First-principles data

| formula | symmetry | system | measured | functional | remark | calculated band gap [eV] |
|---|---|---|---|---|---|---|
| Sn2GeSiO8 | Cmm2 | - | - | HISS | - | 4.70 |
| Al1 In1 P1 Sb1 | #26 | - | - | B3PW91 | - | 1.44 |
| wurtzite zinc(II) selenide | - | - | band gap 2.8 eV (wurtzite, 0 K, direct) | DD-RSH-CAM | - | 3.01 |
| Pb4 Si3 Sn5 | #156 | - | - | HSE06 hybrid DFT | - | 0.00 |
| Ti2V2GeSi | P4mm | - | - | HSE06 hybrid DFT | - | 0.00 |
| Mn1 Pd2 | #12 | - | - | BLYP | not the ground state | 0.00 |
| C1 Rh1 V2 | #194 | - | - | PBEsol+DMFT | - | 0.00 |
| Ge1 In4 S1 Sb2 | #121 | - | - | HSE06 hybrid DFT | - | 0.25 |
| kesterite copper zinc tin sulfide | - | +2% uniaxial strain along [001] | - | evGW0@r2SCAN | - | 1.02 |
| MnTe (manganese(II) telluride) | #36 | +2.4% biaxial strain in the (100) plane | unstrained MnTe (P63/mmc): band gap 1.3 eV (approximate) | DD-RSH-CAM | - | 2.96 |
| Bi2 Pb1 Zn1 | #122 | - | - | HISS | - | 0.00 |
| Pd2 Ti1 | #139 | -1% uniaxial strain along [001] | - | LDA+SOC | - | 0.00 |